Within rev-vdW-DF2, the intermediate structure of antiparallel bilayer SnSe2 halfway between its AbC-AcB and AbC-BaC states (biaxial strain ε = +2%, site order: bottom to top, uppercase = anion) (remark: not checked against measurements; sensitive to the choice of valence shells) is found to have an energy referenced to the AbC AcB stacking order of 31.48 meV per unit cell and a vdW gap d_vdW (atomic plane to atomic plane) of 2.975 Å.
Within r2SCAN+rVV10, 2L PtS2 (antiparallel, AbC CbA) (anion positions in capital letters, lowest atomic plane first) (remark: not checked against measurements) is found to have an energy referenced to the AbC AcB stacking order of 97.46 meV per unit cell and a vdW gap d_vdW (atomic plane to atomic plane) of 3.748 Å.
Within optB86b-vdW, an antiparallel bilayer of HfS2 midway between AbC AcB and AbC BaC stacking (sites lettered from the bottom, anions in capitals) (remark: not checked against measurements; sensitive to the choice of valence shells) is found to have an energy referenced to the AbC AcB stacking order of 11.67 meV per unit cell and a vdW gap d_vdW (atomic plane to atomic plane) of 3.112 Å.
2L ZrSe2 (antiparallel, AbC CbA) (biaxial strain ε = -4%, site order: bottom to top, uppercase = anion) was studied in DFT-LDA (remark: not checked against measurements; rough, as the gap is nearly or fully closed), where its energy referenced to the AbC AcB stacking order equals 56.94 meV per unit cell and its vdW gap d_vdW (atomic plane to atomic plane) equals 3.355 Å.
Within r2SCAN+rVV10, 2L SnS2 (antiparallel, AbC CbA) (biaxial strain ε = +2%, site order: bottom to top, uppercase = anion) (remark: not checked against measurements) is found to have an energy referenced to the AbC AcB stacking order of 80.97 meV per unit cell and a vdW gap d_vdW (atomic plane to atomic plane) of 3.811 Å.
an antiparallel bilayer of SnS2 on HfS2 in AbC CbA stacking (stacking sequence read from the bottom up, capital letters denote anions, lattice-matched by strain) was studied in rev-vdW-DF2 (remark: not checked against measurements; sensitive to the choice of valence shells), where its energy referenced to the AbC AcB stacking order equals 72.29 meV per unit cell and its vdW gap d_vdW (atomic plane to atomic plane) equals 3.565 Å.
2L PtSe2 (antiparallel, AbC CbA) (biaxial strain ε = -4%, site order: bottom to top, uppercase = anion) was studied in HSE06-D3(BJ) on r2SCAN+rVV10 geometries (remark: not checked against measurements; sensitive to the layer spacing, which this method didn't relax), where its energy referenced to the AbC AcB stacking order equals 164.33 meV per unit cell.
the AbC BaC structure of the antiparallel (AP) bilayer with PtSe2 above HfSe2 (stacking sequence read from the bottom up, capital letters denote anions, lattice-matched by strain) was studied in r2SCAN+rVV10 (remark: not checked against measurements), where its energy referenced to the AbC AcB stacking order equals 15.85 meV per unit cell, its vdW gap d_vdW (atomic plane to atomic plane) equals 3.167 Å, its potential step (top vacuum minus bottom vacuum) equals -163.8 mV, its frequency of the shearing vibration between rigid layers equals 11.3 cm^-1, its interlayer breathing mode of rigid layers equals 24.6 cm^-1 and its interlayer electron transfer (bottom to top) equals 4.77 ×10¹² cm⁻².
an antiparallel bilayer of PtSe2 on HfS2 with its upper layer shifted 1/6 of the cell's long diagonal from AbC CbA stacking (sites lettered from the bottom, anions in capitals, strained to a common lattice, AbC AcB is at 1/3) was studied in r2SCAN+rVV10 (remark: not checked against measurements), where its energy referenced to the AbC AcB stacking order equals 47.48 meV per unit cell, its vdW gap d_vdW (atomic plane to atomic plane) equals 3.443 Å and its potential step (top vacuum minus bottom vacuum) equals 67.4 mV.
the intermediate structure of antiparallel bilayer HfSe2 halfway between its AbC-AcB and AbC-BaC states (biaxial strain ε = +4%, site order: bottom to top, uppercase = anion) was studied in HSE06-D3(BJ) on r2SCAN+rVV10 geometries (remark: not checked against measurements; sensitive to the layer spacing, which this method didn't relax), where its energy referenced to the AbC AcB stacking order equals 23.18 meV per unit cell.
Within r2SCAN+rVV10, the AbC BaC structure of the antiparallel (AP) bilayer with PtS2 above HfS2 (stacking sequence read from the bottom up, capital letters denote anions, lattice-matched by strain) (remark: not checked against measurements) is found to have an energy referenced to the AbC AcB stacking order of 10.65 meV per unit cell, a vdW gap d_vdW (atomic plane to atomic plane) of 3.054 Å, a potential step (top vacuum minus bottom vacuum) of -159.5 mV, a frequency of the shearing vibration between rigid layers of 14.0 cm^-1, an interlayer breathing mode of rigid layers of 28.6 cm^-1 and an interlayer electron transfer (bottom to top) of 4.57 ×10¹² cm⁻².